Relaxed structures from a DFT study of these cases:
- C on O's site with added H near the interface of amorphous HfO2 on amorphous InGaZn4O7
- C on O's site near the interface of amorphous HfO2 on amorphous InGaZn4O7

They can include metastable forms and reference structures, such as a clean host or a free molecule. Learned potentials proposed many of the starting structures, and made any amorphous part.

A periodic cell (CGa11Hf40In11O156Zn44, charge +3, net moment 1 μB), relaxed in r2SCAN:
263
Lattice="11 0 0 0 11 0 0 0 26.5684" pbc="T T T"
O 4.398 8.529 0.194
O 10.967 7.075 0.534
O 2.975 6.406 0.66
In 1.459 2.477 0.844
O 9.738 9.452 0.828
O 6.755 8.92 0.985
Zn 0.181 10.735 1.047
Zn 7.35 7.072 1.119
O 6.192 5.512 1.3
O 1.881 9.901 1.447
Zn 5.906 1.752 1.482
O 1.29 4.433 1.493
Zn 2.872 8.294 1.502
O 5.171 10.94 1.544
In 8.008 10.454 1.588
O 10.855 1.522 1.997
Zn 4.449 5.958 2
Zn 3.318 0.005 2.163
O 7.818 1.406 2.232
Zn 10.178 7.881 2.172
O 2.628 1.81 2.455
O 5.4 3.215 2.597
Zn 5.533 9.092 2.587
Ga 9.298 2.33 2.744
O 8.9 4.095 2.664
Zn 6.931 4.334 2.689
O 8.433 7.228 2.783
O 4.24 7.736 2.923
Zn 1.479 5.14 3.236
O 3.459 5.355 3.61
O 7.047 9.946 3.607
Zn 0.976 1.787 3.688
In 3.723 3.158 3.737
O 0.106 6.473 3.658
O 10.239 9.142 3.908
O 3.978 10.524 4.016
In 9.04 5.678 4.116
Zn 5.762 0.168 4.441
O 1.704 3.455 4.436
Zn 8.202 8.653 4.441
O 9.931 1.845 4.486
O 7.087 4.862 4.616
Ga 3.569 6.984 4.641
O 2.167 8.334 4.558
Zn 10.113 10.914 4.695
Ga 0.389 7.928 4.772
O 5.031 2.001 5.035
O 1.252 0.27 5.071
Ga 2.712 9.998 5.172
Zn 6.353 3.33 5.434
O 8.248 7.188 5.687
O 4.99 7.344 5.802
Zn 0.993 4.637 5.867
O 10.003 4.932 5.878
Zn 9.515 3.026 6.069
O 2.321 6.051 6.118
Zn 6.509 6.125 6.071
O 8.87 10.402 6.1
O 5.939 10.767 6.465
Ga 1.17 1.339 6.6
O 0.068 7.944 6.592
O 7.73 2.387 6.734
Zn 4.652 1.31 6.785
O 5.348 4.465 6.84
Ga 7.636 0.469 6.93
O 0.398 2.951 6.909
Zn 5.247 8.918 6.897
O 3.192 9.485 6.922
Zn 3.709 5.326 7.3
In 9.431 6.556 7.333
O 2.827 1.153 7.399
Zn 10.115 9.556 7.359
Zn 1.869 7.636 7.543
O 0.179 0.212 7.71
O 7.582 5.578 8.013
In 6.59 3.671 8.387
O 5.206 2.047 8.531
Ga 2.541 10.494 8.463
Zn 0.607 3.923 8.646
O 3.385 6.825 8.584
O 7.645 0.211 8.742
O 10.787 5.68 8.7
O 6.104 8.341 8.738
O 9.333 8.422 8.778
O 2.557 4.127 8.859
O 1.481 9.049 9.006
Zn 3.276 2.358 9.175
Ga 0.154 0.995 9.385
Zn 5.715 0.448 9.472
Zn 4.221 8.343 9.497
O 4.088 10.306 9.624
O 10.599 2.672 9.75
In 6.753 6.476 9.726
O 1.944 0.836 9.821
In 7.685 9.354 9.914
O 5.351 4.914 10.091
In 3.275 5.524 10.285
In 10.853 9.033 10.336
O 9.982 0.04 10.389
Zn 8.286 1.361 10.375
O 7.424 3.123 10.372
Ga 10.354 5.969 10.441
O 8.54 6.115 10.864
O 6.817 0.066 11.079
O 3.944 2.175 11.073
O 0.481 7.207 11.204
O 3.659 7.421 11.214
Zn 5.605 3.273 11.27
O 6.609 7.78 11.419
In 3.176 0.103 11.514
O 9.035 8.998 11.544
Zn 8.523 4.278 11.572
Zn 10.853 2.68 11.687
O 10.581 4.604 11.694
Zn 2.074 8.173 12.079
O 1.439 10.02 12.055
O 2.575 4.928 12.203
Zn 9.347 10.77 12.332
O 9.177 1.761 12.403
Zn 2.766 2.967 12.394
Ga 5.056 7.846 12.382
Zn 8.329 7.506 12.595
O 4.456 9.564 12.568
Zn 5.823 10.909 12.672
O 1.119 1.999 12.962
Zn 0.668 5.716 12.972
O 5.589 3.502 13.202
O 4.197 0.912 13.452
O 8.264 4.321 13.535
O 5.197 6.555 13.736
O 1.565 7.391 13.769
Zn 0.877 10.909 13.764
Zn 3.494 5.367 13.874
O 7.19 0.19 14.034
Ga 8.575 2.554 13.976
Zn 6.464 5.028 14.033
O 9.549 6.711 13.961
O 10.014 10 14.004
Zn 10.755 8.157 14.317
O 7.464 8.464 14.263
O 3.004 3.27 14.403
O 0.246 4.713 14.6
Hf 4.814 2.446 14.736
C 7.265 1.331 14.767
Zn 3.895 10.519 14.844
Hf 0.954 2.84 14.937
O 2.039 9.928 15.123
O 4.33 8.638 15.176
Hf 9.345 5.152 15.311
Hf 8.357 9.9 15.323
O 9.833 2.807 15.382
O 0.631 0.945 15.498
O 7.18 6.006 15.634
Hf 6.053 7.733 15.557
Hf 2.47 7.883 15.611
O 2.995 5.915 15.665
O 7.675 0.944 16.05
O 5.051 4.011 16.034
O 4.877 0.849 16.111
O 0.524 8.04 16.193
O 7.938 3.844 16.369
O 6.733 9.425 16.576
O 9.725 9.613 16.688
O 1.763 3.301 16.76
Hf 0.927 10.466 16.879
O 9.741 5.985 17.121
Hf 3.305 4.58 17.16
O 5.273 6.787 17.252
Hf 8.847 2.274 17.386
Hf 6.55 4.922 17.434
O 2.681 8.716 17.495
Hf 6 0.117 17.593
Hf 10.316 7.776 17.774
O 2.059 0.692 17.903
O 10.414 0.906 17.967
O 10.248 3.451 18.311
O 2.852 6.094 18.397
Hf 1.014 2.256 18.464
O 4.899 4.249 18.493
O 7.794 0.617 18.567
Hf 4.067 7.766 18.571
O 7.637 3.303 18.724
O 0.238 9.511 18.718
O 4.935 9.823 18.695
O 7.589 5.995 18.838
O 8.719 8.593 18.792
O 5.289 1.492 19.143
O 2.377 3.73 19.179
Hf 9.129 4.805 19.447
O 0.477 7.034 19.357
Hf 9.479 10.538 19.454
O 5.637 7.489 19.912
Hf 4.247 3.205 20.101
Hf 1.805 5.558 20.159
Hf 7.682 7.71 20.274
Hf 1.16 8.781 20.389
O 2.514 10.287 20.404
Hf 4.462 10.905 20.374
O 0.851 1.91 20.453
Hf 7.283 1.994 20.495
O 2.939 7.556 20.488
O 9.177 1.243 20.622
O 10.946 4.64 20.647
O 9.004 6.395 20.942
O 8.592 3.704 21.005
O 3.509 1.554 21.15
O 5.922 3.432 21.119
O 8.581 9.488 21.079
O 10.994 10.361 21.058
O 6.323 0.311 21.214
O 3.558 4.906 21.183
Hf 10.332 2.702 21.56
Hf 1.735 0.612 21.844
Hf 4.789 7.419 21.754
O 4.66 9.496 21.876
O 0.038 7.969 22.04
O 6.772 8.116 22.195
O 1.422 5.913 22.284
O 5.878 5.899 22.594
Hf 10.177 5.898 22.561
O 7.529 2.224 22.718
Hf 9.879 9.759 22.76
O 10.943 1.166 22.869
O 1.759 3.209 22.888
O 1.824 9.662 22.935
Hf 6.417 10.114 22.856
Hf 6.616 4.029 23.013
O 10.361 3.915 23.208
Hf 2.982 4.643 23.157
O 3.573 7.172 23.344
O 8.307 5.412 23.514
Hf 1.564 7.671 23.487
O 8.267 10.734 23.526
O 4.665 3.484 23.654
O 8.956 8.088 23.674
O 2.41 0.964 23.789
Hf 7.142 7.066 24.08
O 5.694 0.509 24.209
Hf 0.603 2.413 24.484
O 10.992 6.646 24.481
O 5.966 8.796 24.542
O 10.869 9.574 24.625
Hf 7.791 1.413 24.667
Hf 4.094 1.874 24.893
Zn 9.202 4.048 24.944
O 2.466 5.629 24.866
O 9.602 1.988 25.012
O 7.268 3.494 24.993
Hf 1.904 10.386 25.003
O 5.635 6.031 25.211
O 2.216 8.371 25.277
Hf 3.952 7.093 25.493
O 2.437 2.884 25.584
Hf 9.895 8.069 25.636
O 3.686 0.004 25.796
O 0.023 4.013 25.766
O 8.183 7.078 25.9
O 0.851 0.826 26.023
Hf 5.54 10.1 26.159
O 7.304 0.25 26.272
Zn 5.969 4.353 26.27
O 5.193 2.541 26.379
Hf 1.121 5.59 26.43

A periodic cell (CGa11Hf40In11O156Zn44, charge +4), relaxed in r2SCAN:
263
Lattice="11 0 0 0 11 0 0 0 26.5684" pbc="T T T"
O 4.414 8.543 0.19
O 10.976 7.087 0.531
O 2.985 6.423 0.653
In 1.466 2.494 0.842
O 9.746 9.464 0.833
O 6.769 8.94 0.98
Zn 0.182 10.756 1.043
Zn 7.352 7.09 1.11
O 6.195 5.529 1.288
O 1.895 9.928 1.41
Zn 5.906 1.776 1.486
O 1.292 4.449 1.497
Zn 2.872 8.314 1.472
O 5.176 10.96 1.539
In 8.017 10.479 1.578
O 10.861 1.538 1.997
Zn 4.449 5.963 1.985
Zn 3.32 0.029 2.16
O 7.82 1.427 2.225
Zn 10.187 7.896 2.166
O 2.629 1.832 2.462
O 5.404 3.238 2.607
O 8.913 4.117 2.634
Zn 5.536 9.127 2.566
Ga 9.302 2.351 2.73
Zn 6.943 4.352 2.668
O 8.44 7.239 2.777
O 4.253 7.76 2.911
Zn 1.469 5.145 3.248
O 3.451 5.379 3.598
O 7.045 9.967 3.606
Zn 0.975 1.816 3.69
In 3.725 3.177 3.744
O 0.109 6.499 3.651
O 10.227 9.166 3.916
O 3.978 10.542 4.018
In 9.069 5.68 4.097
Zn 5.762 0.184 4.447
Zn 8.202 8.648 4.388
O 9.924 1.878 4.48
O 1.71 3.474 4.463
O 2.151 8.382 4.523
O 7.117 4.87 4.597
Ga 3.541 7.035 4.575
Zn 10.092 10.946 4.683
Ga 0.383 7.951 4.772
O 5.035 2.017 5.043
O 1.245 0.303 5.071
Ga 2.699 10.034 5.167
Zn 6.366 3.344 5.416
O 8.246 7.213 5.677
Zn 1.016 4.647 5.915
O 10.011 4.952 5.882
O 4.921 7.286 5.862
Zn 6.566 6.142 6.034
Zn 9.504 3.048 6.064
O 2.295 6.112 6.097
O 8.87 10.472 6.115
O 5.924 10.78 6.478
Ga 1.17 1.361 6.604
O 0.055 7.967 6.593
Zn 4.642 1.337 6.792
O 7.715 2.415 6.752
O 5.378 4.492 6.816
Ga 7.613 0.501 6.945
O 0.371 2.955 6.938
Zn 5.224 8.936 6.908
O 3.164 9.494 6.919
Zn 3.934 5.683 7.085
In 9.42 6.572 7.328
Zn 10.085 9.572 7.331
O 2.824 1.169 7.409
Zn 1.847 7.656 7.541
O 0.245 0.169 7.72
O 7.575 5.6 8.031
In 6.57 3.694 8.393
O 5.178 2.079 8.55
Ga 2.5 10.506 8.456
O 3.389 6.842 8.566
Zn 0.473 3.896 8.703
O 10.725 5.686 8.724
O 6.07 8.355 8.72
O 9.292 8.437 8.749
O 7.625 0.243 8.763
O 2.342 4.029 9.145
O 1.506 9.027 9.059
Zn 3.262 2.372 9.19
Ga 0.127 0.985 9.377
Zn 5.696 0.49 9.503
Zn 4.197 8.367 9.515
O 4.064 10.333 9.638
O 10.394 2.602 9.738
In 6.725 6.477 9.73
O 1.91 0.861 9.827
In 7.635 9.369 9.908
O 5.327 4.904 10.12
In 3.249 5.523 10.238
Zn 8.315 1.422 10.325
In 10.794 8.99 10.286
O 7.401 3.155 10.387
O 9.994 10.995 10.386
Ga 10.309 5.971 10.465
O 8.5 6.128 10.918
O 6.802 0.1 11.11
O 3.957 2.138 11.135
O 0.431 7.216 11.232
O 3.643 7.415 11.208
Zn 5.608 3.257 11.31
O 6.559 7.805 11.374
In 3.131 0.132 11.48
O 8.985 8.984 11.518
Zn 8.482 4.29 11.614
Zn 10.803 2.672 11.663
O 10.554 4.596 11.693
Zn 2.046 8.17 12.06
O 1.49 10.04 12.144
O 2.565 4.945 12.187
Zn 2.685 2.998 12.327
Zn 9.322 10.774 12.273
O 9.139 1.779 12.412
Ga 5.051 7.787 12.386
Zn 8.294 7.497 12.588
O 4.449 9.514 12.633
Zn 5.779 10.943 12.668
O 1.072 2.03 12.943
Zn 0.718 5.675 12.946
O 5.78 3.284 13.277
O 4.156 0.816 13.571
O 8.285 4.375 13.6
O 5.196 6.49 13.737
Zn 3.467 5.41 13.833
O 1.615 7.34 13.751
Zn 0.801 10.924 13.795
O 9.975 9.998 13.936
Ga 8.619 2.62 13.999
O 7.188 0.12 14.094
O 9.464 6.818 14.096
Zn 6.423 4.935 14.189
O 7.31 8.4 14.181
O 2.984 3.281 14.343
Zn 10.851 8.136 14.339
Zn 3.629 10.161 14.424
O 0.208 4.734 14.581
Hf 4.736 2.444 14.749
C 7.677 1.085 14.758
Hf 0.968 2.863 14.935
O 1.812 9.701 15.147
O 4.223 8.556 15.287
Hf 8.438 9.63 15.29
O 9.887 2.801 15.415
Hf 9.356 5.219 15.366
O 0.806 0.945 15.503
O 3.004 5.834 15.632
Hf 5.978 7.698 15.577
O 7.196 6.021 15.722
Hf 2.345 7.721 15.728
O 8.15 0.724 15.913
O 5.059 4.093 15.968
O 5.312 1.121 16.165
O 0.453 7.362 16.186
O 7.889 3.742 16.293
O 9.92 9.311 16.511
O 6.761 9.4 16.544
O 1.79 3.317 16.755
Hf 1.05 10.502 16.987
Hf 3.327 4.593 17.177
O 5.217 6.78 17.285
Hf 8.911 2.276 17.375
O 9.586 5.84 17.352
Hf 6.57 4.869 17.452
O 2.51 8.758 17.544
Hf 6.051 0.087 17.626
Hf 10.343 7.674 17.804
O 2.182 0.751 17.937
O 10.494 0.853 17.916
O 10.272 3.399 18.341
O 2.824 6.131 18.361
O 7.843 0.62 18.48
Hf 1.049 2.28 18.479
O 4.907 4.194 18.468
Hf 4.036 7.816 18.578
O 7.67 3.32 18.693
O 8.696 8.594 18.739
O 0.202 9.484 18.72
O 4.856 9.85 18.656
O 7.48 5.965 18.933
O 5.343 1.486 19.19
O 2.392 3.75 19.181
Hf 9.122 4.837 19.428
O 0.497 7.028 19.403
Hf 9.491 10.518 19.488
O 5.606 7.576 19.895
Hf 4.256 3.204 20.115
Hf 1.815 5.563 20.17
Hf 7.673 7.714 20.246
Hf 1.164 8.787 20.403
O 2.516 10.292 20.403
Hf 4.469 10.914 20.382
O 0.87 1.917 20.451
Hf 7.281 2.009 20.5
O 2.948 7.563 20.482
O 9.181 1.254 20.584
O 10.953 4.647 20.639
O 9.03 6.418 20.91
O 8.597 3.707 20.999
O 5.934 3.458 21.108
O 8.628 9.47 21.06
O 0.007 10.377 21.06
O 6.369 0.276 21.185
O 3.524 1.556 21.159
O 3.574 4.913 21.18
Hf 10.335 2.716 21.544
Hf 4.796 7.445 21.754
Hf 1.741 0.616 21.856
O 4.652 9.522 21.898
O 0.045 7.982 22.05
O 6.781 8.138 22.176
O 1.433 5.926 22.278
Hf 10.188 5.905 22.54
O 5.887 5.92 22.576
O 7.512 2.227 22.702
Hf 9.897 9.774 22.777
O 10.948 1.181 22.86
O 1.778 3.224 22.887
O 1.819 9.675 22.94
Hf 6.417 10.127 22.865
Hf 6.631 4.052 23.002
O 10.37 3.924 23.194
Hf 2.998 4.66 23.159
O 3.579 7.19 23.339
O 8.319 5.435 23.49
Hf 1.568 7.679 23.497
O 8.276 10.755 23.505
O 4.68 3.501 23.649
O 8.955 8.12 23.683
O 2.412 0.977 23.797
Hf 7.154 7.083 24.071
O 5.7 0.523 24.207
Hf 0.613 2.428 24.476
O 10.992 6.657 24.476
O 5.97 8.804 24.539
O 10.876 9.591 24.638
Hf 7.799 1.43 24.657
Hf 4.102 1.896 24.893
Zn 9.217 4.065 24.936
O 2.471 5.653 24.86
O 9.61 2.002 24.997
O 7.286 3.514 24.975
Hf 1.913 10.402 25.019
O 5.644 6.04 25.194
O 2.228 8.385 25.281
Hf 3.967 7.11 25.485
O 2.449 2.906 25.584
Hf 9.899 8.079 25.637
O 3.699 0.025 25.796
O 0.033 4.026 25.759
O 8.188 7.082 25.895
O 0.857 0.85 26.024
Hf 5.55 10.119 26.153
O 7.318 0.262 26.259
Zn 5.983 4.37 26.255
O 5.211 2.559 26.375
Hf 1.129 5.601 26.43

A periodic cell (CGa11Hf40In11O156Zn44, charge +6), relaxed in r2SCAN:
263
Lattice="11 0 0 0 11 0 0 0 26.5684" pbc="T T T"
O 4.441 8.612 0.122
O 3 6.48 0.62
O 0.024 7.177 0.558
O 9.741 9.522 0.842
In 1.397 2.602 0.856
O 6.809 8.973 0.919
Zn 7.365 7.112 1.101
O 1.933 10.035 1.094
Zn 0.082 10.864 1.127
O 6.178 5.573 1.262
Zn 2.903 8.374 1.377
O 5.228 -0.001 1.532
Zn 5.872 1.844 1.452
O 1.305 4.546 1.509
In 7.995 10.53 1.597
Zn 4.405 5.93 1.943
Zn 3.353 0.133 2.073
O 10.81 1.599 2.054
Zn 10.161 7.913 2.179
O 7.752 1.473 2.266
O 2.568 1.871 2.459
O 5.282 3.329 2.52
Zn 5.569 9.162 2.49
O 8.869 4.142 2.626
Zn 6.895 4.359 2.62
Ga 9.24 2.381 2.785
O 8.413 7.276 2.794
O 4.261 7.822 2.795
Zn 1.417 5.188 3.287
O 3.398 5.474 3.636
O 7.032 9.979 3.592
Zn 0.938 1.872 3.721
In 3.666 3.23 3.746
O 0.055 6.508 3.677
O 10.241 9.182 3.907
O 3.928 10.555 3.919
In 9.017 5.691 4.09
Zn 5.714 0.23 4.356
Ga 3.6 7.176 4.427
Zn 8.197 8.688 4.434
O 9.876 1.889 4.522
O 1.667 3.53 4.492
O 7.039 4.879 4.533
O 2.131 8.372 4.535
Zn 10.09 10.956 4.688
Ga 0.354 7.942 4.799
O 4.969 2.065 5.019
O 1.226 0.331 5.06
Ga 2.679 10.068 5.116
Zn 6.317 3.37 5.402
O 8.139 7.194 5.694
O 4.818 7.325 5.818
O 9.926 4.935 5.879
Zn 6.44 6.192 5.866
Zn 0.932 4.614 6.007
Zn 9.438 3.049 6.099
O 8.82 10.424 6.064
O 5.912 10.848 6.379
O 2.113 6.041 6.473
Ga 1.123 1.352 6.622
O 10.929 7.917 6.58
O 7.634 2.437 6.724
Zn 4.579 1.304 6.754
O 5.343 4.635 6.784
Zn 5.258 9.005 6.787
O 3.28 9.624 6.824
Ga 7.595 0.522 6.865
O 0.3 2.929 6.995
Zn 3.879 5.801 7.155
In 9.329 6.508 7.324
Zn 10.028 9.532 7.307
O 2.781 1.207 7.43
O 0.186 0.125 7.677
Zn 1.617 7.426 7.744
O 7.648 5.397 8.227
In 6.402 3.708 8.352
O 6.257 8.313 8.392
Ga 2.526 10.416 8.368
O 5.134 2.061 8.559
O 7.652 0.27 8.681
O 10.729 5.648 8.697
Zn 0.417 3.811 8.787
O 9.316 8.377 8.76
O 3.51 6.838 8.875
O 1.492 8.954 8.947
Zn 3.2 2.293 9.213
Ga 0.104 0.854 9.369
O 2.261 3.931 9.357
Zn 5.729 0.504 9.518
Zn 4.526 8.369 9.467
O 4.107 10.266 9.564
O 10.272 2.435 9.748
In 6.619 6.474 9.67
O 1.887 0.713 9.786
In 7.664 9.332 9.795
O 5.298 4.798 10.108
Zn 8.411 1.371 10.188
In 10.841 8.91 10.282
In 3.194 5.461 10.422
Ga 10.292 5.948 10.428
O 10.022 10.814 10.389
O 7.329 2.996 10.906
O 8.433 6.268 10.858
O 5.947 8.072 10.928
O 6.903 10.994 11.006
O 0.477 7.144 11.141
O 3.892 1.916 11.221
In 3.095 10.91 11.362
Zn 5.345 3.311 11.489
Zn 8.417 4.522 11.611
O 10.402 4.495 11.601
O 8.832 8.872 11.559
Zn 10.653 2.562 11.72
O 3.706 6.939 12.11
O 1.499 9.793 12.075
O 2.194 4.695 12.23
Zn 1.999 7.925 12.194
Zn 2.53 2.81 12.255
Zn 9.305 10.556 12.334
O 9.121 1.464 12.383
Zn 8.386 7.349 12.609
Ga 5.115 8.034 12.622
Zn 6.082 10.969 12.677
Ga 7.67 2.44 12.771
O 4.504 9.902 12.809
O 0.956 1.791 12.894
Zn 0.403 5.369 13.128
O 5.989 1.837 13.16
O 4.989 4.207 13.313
O 8.007 4.095 13.493
Zn 3.433 5.421 13.561
O 6.577 7.267 13.564
O 9.671 6.402 13.747
O 1.515 7.064 13.831
Zn 0.877 10.702 13.787
Zn 6.472 5.214 13.916
O 10.079 9.681 13.967
O 7.561 0.082 14.273
O 3.023 2.577 14.271
Zn 10.798 7.885 14.335
Hf 4.897 2.433 14.782
O 10.851 4.196 14.768
Zn 3.958 10.085 14.813
Hf 1.112 2.617 14.903
O 4.486 8.155 14.86
O 2.053 9.645 15.072
C 7.757 0.957 15.207
O 0.718 0.822 15.522
O 3.14 5.645 15.479
Hf 9.274 5.348 15.565
Hf 2.475 7.569 15.622
Hf 8.822 9.671 15.587
O 8.938 0.957 15.727
O 6.87 1.687 15.742
O 7.102 5.699 15.72
Hf 6.342 7.666 15.718
O 8.533 7.75 15.696
O 4.627 0.595 15.804
O 5.08 3.765 16.206
O 0.553 7.366 16.177
O 6.752 9.605 16.317
O 8.427 3.733 16.44
O 1.814 3.265 16.716
O 10.35 9.586 16.706
Hf 1.3 10.41 17.006
Hf 3.335 4.538 17.177
O 5.317 6.852 17.229
O 2.749 8.77 17.344
Hf 5.861 0.183 17.467
Hf 6.611 4.705 17.537
O 9.797 5.853 17.484
Hf 8.917 2.14 17.612
Hf 10.505 7.733 17.847
O 2.29 0.793 17.936
O 10.569 0.871 18.048
O 7.787 0.477 18.239
O 2.821 6.184 18.212
Hf 1.099 2.263 18.503
O 10.295 3.347 18.5
O 4.901 4.354 18.576
Hf 4.117 7.803 18.556
O 4.947 9.841 18.587
O 7.584 3.244 18.742
O 8.822 8.613 18.692
O 7.524 5.939 18.83
O 0.435 9.474 18.792
O 5.241 1.512 19.031
O 2.418 3.796 19.137
Hf 9.189 4.881 19.414
O 0.568 7.069 19.474
Hf 9.614 10.494 19.458
O 5.687 7.586 19.874
Hf 4.25 3.228 20.147
Hf 1.867 5.602 20.138
Hf 7.732 7.778 20.231
O 2.568 10.358 20.305
Hf 4.492 10.934 20.324
O 9.188 1.313 20.409
O 3.049 7.548 20.415
O 0.978 1.941 20.485
Hf 7.303 2.068 20.614
Hf 1.265 8.805 20.56
O 0.012 4.698 20.66
O 9.056 6.442 20.852
O 8.656 3.751 20.997
O 8.629 9.522 21.03
O 0.002 10.412 21.041
O 6.375 0.344 21.148
O 5.933 3.514 21.111
O 3.603 1.553 21.222
O 3.568 4.91 21.182
Hf 10.39 2.722 21.494
Hf 4.837 7.492 21.747
O 4.715 9.554 21.839
Hf 1.804 0.589 21.895
O 10.93 7.969 22.106
O 6.842 8.161 22.151
O 1.472 5.992 22.267
Hf 10.248 5.893 22.47
O 1.869 9.506 22.548
O 5.914 5.972 22.568
O 7.526 2.296 22.69
O 10.963 1.185 22.82
Hf 9.93 9.845 22.794
Hf 6.482 10.157 22.818
O 1.894 3.167 22.954
Hf 6.647 4.141 23.006
O 10.448 3.909 23.166
Hf 3.014 4.7 23.166
O 3.597 7.225 23.321
O 8.388 5.524 23.439
O 8.311 10.877 23.446
Hf 1.544 7.751 23.516
O 4.719 3.581 23.659
O 8.9 8.334 23.811
O 2.333 0.793 23.906
Hf 7.211 7.138 24.089
O 5.728 0.534 24.175
Hf 0.627 2.397 24.476
O 10.979 6.685 24.505
O 5.999 8.846 24.491
O 0.057 9.583 24.571
Hf 7.796 1.497 24.658
Hf 4.104 1.941 24.853
O 7.351 3.604 24.945
Zn 9.284 4.122 24.904
O 2.493 5.683 24.863
O 9.618 2.038 24.968
O 5.694 6.089 25.173
O 2.283 8.431 25.262
Hf 4.007 7.143 25.439
Hf 1.969 10.435 25.448
O 2.472 2.871 25.605
Hf 9.918 8.142 25.648
O 0.085 4.036 25.765
O 3.796 0.148 25.889
O 8.254 7.06 25.911
O 0.775 0.941 26.127
Hf 5.621 10.166 26.098
O 7.37 0.309 26.249
Zn 6.024 4.415 26.224
O 5.291 2.584 26.286
Hf 1.131 5.67 26.413
